First-principles data

- LaIn2 (No. 191): r²SCAN energy of formation -0.65 eV per atom
- LaCu2Ga2 (No. 139): GGA-PBEsol volume 17.9 Å³ per atom
- CsGe2Br5 (No. 8): HSE06+D3 theoretical least direct gap 2.06 eV, density 4.29 g/cm³
- AgBiS2 (No. 166): r²SCAN electronic permittivity 14.64, lowest optical vibration 61 cm⁻¹, highest vibration at Γ, with the longitudinal shift 253 cm⁻¹, frequency of Ag in step with its own copies 62 cm⁻¹